DFT results

Q: What does DFT (PBEsol) give for Au3CoCu4Ru (space group Imm2) (remark: doubtful: the cell and its end members may not have kept one structure)?
A: The enthalpy of mixing ΔH_mix from the I4/mmm end members RuCu4Au4 and RuCo4Cu4 is 23.40 meV/atom.

Q: What does HSE06 hybrid DFT give for Au2Co2Cu4Ru (space group Immm) (remark: doubtful: it includes the strain energy of another functional's geometry)?
A: The enthalpy of mixing ΔH_mix from the I4/mmm end members RuCu4Au4 and RuCo4Cu4 is -38.92 meV/atom.